Computed values

According to HSE06, hexagonal LaPdSi (P-6m2, #187) has a min. optical phonon freq. at Γ (imag. as negative) of 98.44 1/cm.
At the r²SCAN level, tetragonal Mg2AgInSe4 (I-42m, #121) (pressurized to 2 GPa) shows a min. optical phonon freq. at Γ (imag. as negative) of 40.89 1/cm, an ε∞ (isotropic average) of 5.603 and an orientationally averaged refractive index in the long-wavelength limit of 2.367.
According to LDA, chalcopyrite ZnGeAs2 has a min. optical phonon freq. at Γ (imag. as negative) of 67.21 1/cm.
According to SevenNet-l3i5 (machine-learned potential), CrB (Cmcm) has a min. optical phonon freq. at Γ (imag. as negative) of 194.4 1/cm.